First-principles data

| Compound | Space group | Case | Functional | WF [eV] |
|---|---|---|---|---|
| ThPt₂ | #139 | (100) slab, film thickness 6.2 Å | r²SCAN | 3.84 |